Experimentally, AgBiS2 (phase not stated) has a formation enthalpy of -118.6 kJ/mol, or -0.3073 eV/atom (298 K, EMF). Calculations on AgBiS2 (R-3m) with optB88-vdW yield an energy of formation of -0.4 eV/atom.

With PBE0, we obtain for B$_2$AsSb (P-4m2, #115) a theoretical smallest direct gap of 2.181 eV.

With GGA-PBEsol, we obtain for 15R-silicon carbide an energy relative to the zinc blende structure of -1.19 meV/atom.

With PBE+D3(BJ), we obtain for Al2NP (R3m) (-0.8% biaxial strain in the (0001) plane) a bulk modulus of 119 GPa.

With r2SCAN meta-GGA, we obtain for W$_4$Al$_2$CN (P-3m1, #164) a lowest optical phonon at the zone centre (negative if imaginary) of 29.60 cm⁻¹.

Measurements on NbN (phase not stated) find a resistivity of 78 μΩ cm. Calculations on delta′-NbN (P63/mmc) with r2SCAN meta-GGA yield a phonon-limited resistivity at 300 K of 18 μΩ cm.

Calculations on PbBrCl (P4/nmm) with PBE0@PBE yield a theoretical band gap of 4.1 eV.

Calculations on InBSb$_2$ (P-4m2, #115) with LAK yield a volume of 27 Å³/atom.

With PBE+D3(BJ), we obtain for c-boron phosphide (+0.8% uniaxial strain along [001]) a hole mass (harmonic mean over directions) of 0.285 m_e, an energy relative to the unstrained cell of 0.736 meV/atom and a uniaxial stress, positive in tension of 2.600 GPa.

In the lab, GeTe (R3m) at ambient pressure shows an optical gap of 0.5 eV. With GGA-PBE, we obtain for alpha-germanium telluride (at 1.5 GPa) a theoretical band gap of 0.3 eV.

With GGA-PBEsol, we obtain for W$_2$VN$_3$ (P-6m2, #187) an elastic constant C33 of 815.0 GPa, an elastic constant C44 of 173.4 GPa, a Drude plasma energy (mean over directions) of 5.943 eV, a Drude plasma energy (in the basal plane) of 5.936 eV, a Drude plasma energy (along c) of 5.958 eV and a resistivity times mean free path, ρλ (mean over directions) of 7.395 10⁻¹⁶ Ω m².

Calculations on TiCuAl (F-43m, #216) with DFT-LDA yield a shear modulus (Hill average) of 65.02 GPa, a Young's modulus (Hill average) of 166.6 GPa, an elastic constant C11 of 210.7 GPa, an elastic constant C12 of 84.68 GPa, an elastic constant C44 of 66.40 GPa and a Poisson's ratio (Hill average) of 0.281.

With EAM (force field), we obtain for Ta2Mo3 (R-3m) a lowest optical phonon at the zone centre (negative if imaginary) of 128.7 cm⁻¹.

With GGA-PBEsol, we obtain for NaScS2 (R-3m) a bulk modulus of 56 GPa.

With GGA-PBEsol, we obtain for tetragonal hafnium dihydride (-0.8% biaxial strain in the (001) plane) a resistivity from phonons at 300 K (in the basal plane) of 13.36 μΩ cm, a resistivity from phonons at 300 K (along c) of 13.02 μΩ cm, an electron-phonon coupling constant λ of 0.219 and an electrons' mean free path at 300 K of 14.96 nm.

Calculations on Ti$_2$InC MAX phase (-1% biaxial strain in the (0001) plane) with GGA-PBEsol yield a strain normal to the (0001) plane of 0.460 %.